Task: estimate the a mean-field microkinetic model on optB88-vdW//rev-vdW-DF2 (worse than guessing on published processes) result for thermal atomic layer deposition of Ir on Ir(111) from Ir(acac)(CO)2 and N2H4, with the metal precursor dosed first (doses: 10 Pa for 2 s then 100 Pa for 10 s, with 5 s purges, acac: acetylacetonate) (remark: this model missed its lab check; the model has no sink for the precursor's carbon, so any that stays limits growth; self-limited growth, with solid C favoured).
Answer: net growth per cycle (GPC) of Ir at 200 °C 0.88 atoms/nm² and net growth per cycle (GPC) of Ir at 300 °C 2.6 atoms/nm²